Simulation summary

Within ωB97M-V/SMD//B3LYP-D4, the intermediate in the aqueous cleavage of the Ge-Ge bond of GeH(GeH3)2-GeH3 (a cluster model of germanium) by HF with H3O⁺ (3 further explicit waters, etchant at 1 mol/L, its parts already together, dissociative path; at this point: with the bond broken and nothing in its place) is found to have a Wiberg bond order between the central Ge and the leaving Ge of 0.19, an IAO net charge q(Ge) of the central atom of 0.36 e and an IAO charge on the leaving Ge of 0.64 e.

the second transition state in the aqueous oxidation of the Ge-Ge bond of GeH(GeH3)(OH)-GeH3 (a cluster model of germanium) by H2O2 with HCl (3 further explicit waters, etchant at 1 mol/L, its parts already together, multistep oxidation; at this point: H transfer) was studied in ωB97M-V/SMD//B3LYP-D4, where its Wiberg bond order between the central Ge and the leaving Ge equals 0.96, its IAO net charge q(Ge) of the central atom equals 0.50 e and its IAO charge on the leaving Ge equals 0.29 e.

Within ωB97M-V/SMD//B3LYP-D4, the second transition state in the aqueous oxidation of the Ge-Ge bond of Ge(OGeH3)(GeH3)2-GeH3 (a cluster model of germanium under its native oxide) by HO2⁻ (3 further explicit waters, etchant at 1 mol/L, multistep oxidation; at this point: Ge-O forms, Ge-Ge breaks and O-O breaks) is found to have a Wiberg bond order between the central Ge and the leaving Ge of 0.59, an IAO net charge q(Ge) of the central atom of 0.65 e and an IAO charge on the leaving Ge of 0.14 e.